First-principles data

crystal; symmetry; case; method; remark; surface energy [J m-2]
Ca₂₃CrSn₄O₃₂ (001) surface; P2/m; -; DFT (r2SCAN); -; 0.8
Ba2Sb3; P21/c; (012) surface; r2SCAN+rVV10; may be polar; 0.6
ZrPd₆Tl (001) surface; P4/mmm; -; DFT (r2SCAN); -; 1.2
VSe5; P-1; (021) surface; r2SCAN+rVV10; -; 0.2
BaAs₂O₆ (110) surface; C2/c; -; DFT (r2SCAN); -; 0.5
beta-manganese pyrovanadate (110) surface; C2/m; -; r2SCAN+U; -; 0.6
cesium zirconate (311) surface; Cmcm; -; r2SCAN+rVV10; -; 0.6
ZrAl2; Fd-3m; (210) surface; DFT (r2SCAN); -; 1.9
V₃Ru₄Si (112̄6) surface; R3̄m; -; DFT (r2SCAN); -; 2.8
SrAg₂In₂ (112) surface; Pnma; -; DFT (r2SCAN); -; 0.8
Ca2PtO4; P-62m; (10-10) surface; DFT (r2SCAN); -; 1.1
Zr₄TiSiSb₂ (100) surface; I4/mcm; -; r2SCAN+rVV10; -; 1.7
ZrMoAl₆ (101) surface; P4/mmm; -; DFT (r2SCAN); -; 1.6
Hf₄Rh₅Ir (112̄) surface; C2/m; -; DFT (r2SCAN); -; 2.1
TiZn₂Ga (113) surface; P4/mmm; -; DFT (r2SCAN); -; 1.8
La₃ZrO (211) surface; Pm3̄m; -; r2SCAN+rVV10; -; 1.3